Calculated properties

Task: estimate the DFT-PBEsol result for Ta3Mn3Ir3Al2Tl in Imm2.
Answer: highest phonon frequency at q = 0 for the cell used in the calculation 323.8 cm⁻¹ and energy of mixing ΔE_mix (reference states: TaMnIrAl and TaMnIrTl, both in space group F-43m) 5.953 meV atom⁻¹

Task: estimate the DFT-PBEsol result for CoSbS in #29.
Answer: highest phonon frequency at q = 0 for the cell used in the calculation 364.0 cm⁻¹

Q: What does DFT-PBEsol give for ZnCd3Se4 in #38?
A: The highest phonon frequency at q = 0 for the cell used in the calculation is 207.4 cm⁻¹ and the energy of mixing ΔE_mix (reference states: CdSe and ZnSe, both in space group P42/mnm) is 11.88 meV atom⁻¹.

Q: What does r2SCAN+D3(BJ) give for SbAsSSe2 in #12?
A: The highest phonon frequency at q = 0 for the cell used in the calculation is 252.2 cm⁻¹.